Simulation summary

| Compound | System | Theory | Remark | log10(k$_{1}$/s⁻¹), forward step, T = 200 °C | log10(k$_{1}$/s⁻¹), forward step, T = 300 °C | log10(k$_{1}$/s⁻¹), forward step, T = 400 °C | log10 of the reaction probability per incident gas molecule at 300 °C |
|---|---|---|---|---|---|---|---|
| MoOCl$_{4}$* → MoOCl$_{3}$* + Cl* on Mo(110) precovered with 14.3 Zn/nm² | periodic surface cell of 1.12 square nanometres | harmonic transition-state theory on optB88-vdW//rev-vdW-DF2 | the same calculation in rev-vdW-DF2 missed its lab check on clean surfaces' barriers; DFT didn't follow the whole path; may be too fast, as any rise to the separated fragments isn't counted | 8.1 | 8.9 | 9.5 | 0.0 |